Calculated properties

[r2SCAN+rVV10] Hf3Pt2SSe9 (space group P3m1): computed E_g = 0.5 eV
[MACE-MPA-0 (machine-learned potential)] LiZn2GaSe4 (space group I-42m): shear modulus (VRH average) = 22.45 GPa, VRH-averaged elastic modulus E = 57.99 GPa, elastic stiffness c11 = 62.90 GPa, elastic stiffness c12 = 34.97 GPa, elastic stiffness c13 = 38.69 GPa, elastic stiffness c33 = 67.76 GPa
[DFT-PBEsol] hexagonal Zn2CoSn (space group P63/mmc): bulk modulus K = 114 GPa
[rSCAN] Ge3Si (space group Pmma), -3% biaxial strain in the (010) plane (remark: doubtful: the gap is so narrow that the bands may be crossed or inverted): computed lowest direct bandgap = 0.237 eV
[DFT (LDA)] monoclinic InBiO4 (space group C2/c) (remark: doubtful: it includes the strain energy of another functional's geometry): ΔH_f = -1.2 eV per atom
[DFT (r2SCAN)] La2Ni2GeP (space group P-6m2): density = 6.837 g/cm³, mean distance to the closest neighbouring atom = 2.610 Å, lattice parameter a = 4.081 Å, c-axis length = 8.400 Å, average distance from the Ge site to its 3 nearest neighbors = 2.356 Å
[DFT (LDA)] monoclinic PbZn3Hg2S5Se (space group Cm): average electron effective mass = 0.16 m₀
[PBEsol+D3] rhombohedral arsenic selenide (space group R-3m), biaxial ε_∥ = +3.6%, (0001) plane (remark: doubtful: the gap is so narrow that the bands may be crossed or inverted): computed lowest direct bandgap = 0.132 eV [experiment: unstrained As2Se3 (phase not stated): smallest direct gap 2.0 eV (single crystal, 300 K, optical absorption)]